{"compound": "FeNbGe", "space_group": "#62", "method": "PBEsol+SOC", "density of states within about 0.4 eV of the Fermi energy [states/eV per atom]": 0.799}
{"compound": "vanadium diselenide", "space_group": "#194", "method": "rVV10", "density of states within about 0.4 eV of the Fermi energy [states/eV per atom]": 0.567, "degree of spin polarisation around EF [%]": -2.52, "largest on-site spin moment [μB]": 0.908}